Q: What does SevenNet-0 (machine-learned potential) give for tetragonal Al2AgKS4 (space group No. 121)?
A: The C11 is 54.77 GPa, the C12 is 43.81 GPa, the C13 is 37.10 GPa, the C33 is 84.94 GPa, the C44 is -2.03 GPa and the ω_max(Γ) of the simulation cell is 437.9 cm-1.

Task: estimate the PET-OMat-S (machine-learned potential) result for SrAgZn2Si2 (space group P-3m1) (remark: doubtful: the cell is unstable against strain in DFT).
Answer: C11 117.1 GPa, C12 58.57 GPa, C13 33.42 GPa, C33 74.94 GPa and C44 -4.59 GPa

Task: estimate the PET-OMAD-S (machine-learned potential) result for rhombohedral SnCu2Au2Sb (space group No. 160).
Answer: C11 93.19 GPa, C12 87.08 GPa, C13 89.07 GPa, C33 151.7 GPa and C44 18.44 GPa

Q: What does PET-MAD-S 1.6 (machine-learned potential) give for hexagonal ZnTa5 (space group No. 189)?
A: The C11 is 68.19 GPa, the C12 is 317.4 GPa, the C13 is 103.6 GPa, the C33 is 251.7 GPa and the C44 is 23.13 GPa.

Task: estimate the PET-MAD-S 1.6 (machine-learned potential) result for cubic AlIrHfBa (space group No. 216).
Answer: C11 146.2 GPa, C12 85.95 GPa and C44 -30.12 GPa

Task: estimate the PET-OMAD-S (machine-learned potential) result for tetragonal NbTiAs (space group No. 129) (remark: doubtful: the cell is unstable against strain in DFT).
Answer: C11 170.9 GPa, C12 173.4 GPa, C13 83.75 GPa, C33 309.3 GPa and C44 30.43 GPa

Task: estimate the PET-OMat-S (machine-learned potential) result for tetragonal Sc2InYTe2 (space group No. 99) (remark: doubtful: the cell is unstable against strain in DFT).
Answer: C11 55.43 GPa, C12 66.10 GPa, C13 31.44 GPa, C33 82.00 GPa and C44 -203.0 GPa

Task: estimate the PET-MAD-S 1.6 (machine-learned potential) result for tetragonal CdGaZn2Li (space group No. 119) (remark: doubtful: the cell is unstable against strain in DFT).
Answer: C11 32.73 GPa, C12 66.77 GPa, C13 42.57 GPa, C33 100.2 GPa and C44 14.22 GPa

Q: What does DFT (PBEsol) give for tetragonal SnHg2CdTe4 (space group No. 82) (remark: doubtful: the cell is unstable against strain in DFT)?
A: The C11 is 42.28 GPa, the C12 is 35.00 GPa, the C13 is 34.03 GPa, the C33 is 44.02 GPa and the C44 is -14.02 GPa.

Task: estimate the PET-OMAD-S (machine-learned potential) result for cubic Ni3Nb (space group No. 223) (remark: doubtful: the cell is unstable against strain in DFT).
Answer: C11 392.6 GPa, C12 116.3 GPa and C44 -5.33 GPa

Task: estimate the HSE06 hybrid DFT result for cubic GaPdRuZr (space group No. 216) (remark: doubtful: the cell is unstable against strain in DFT).
Answer: C11 126.9 GPa, C12 214.6 GPa and C44 76.75 GPa

Q: What does DFT (PBEsol) give for tetragonal HgTa5 (space group No. 123) (remark: doubtful: the cell is unstable against strain in DFT)?
A: The C11 is 282.1 GPa, the C12 is 170.8 GPa, the C13 is 129.8 GPa, the C33 is 289.0 GPa and the C44 is 34.71 GPa.